GeSc2Se2Te2 (#44), (100)-oriented surface, 8.4 Å film by PBE => computed smallest direct gap 0.638 eV
ZrPtS2Se2, I substituting for S (next to 1 Pt and 2 Zr) in a sheet, 12.5% I by PBEsol (remark: doubtful) => ionization potential 5.42 eV
LiNbO3-type MnSnO3 by PBE (remark: not the ground state) => DOS near EF (about ±0.4 eV) 0.108 states/eV per atom, spin polarization near the Fermi level 71.14 %, largest local spin magnetic moment μ_spin 4.425 μ_B
ordered In0.5Ga0.25Al0.25N (#156), aluminum-site cadmium, 1 in 4 by PBEsol => lattice parameter along the a axis 3.360 Å, c lattice constant 11.02 Å, doped-site bond distance d_avg, averaged over the 4 nearest neighbours 2.220 Å, volume change per atom 2.403 %
low quartz (SiO2), (0001)-oriented surface, 7.3 Å film by PBE => ionization potential 8.64 eV [experimental value: SiO2 (amorphous): ionisation energy 9.4 eV]
ordered RuGe0.5Si0.5 (#123), germanium-site aluminum, 1 in 8 by PBEsol => DOS near EF (about ±0.4 eV) 0.191 states/eV per atom
wolframite-type MnMoO4 (P2/c), (001) surface, 9.9 Å film by LDA+U (remark: not the ground state) => magnetization M 0.83 μB per atom
ordered Zr0.5Ti0.5Se0.5S2.5 (#6), freestanding sheet, 2 layers by r²SCAN (remark: doubtful) => ionization potential 6.03 eV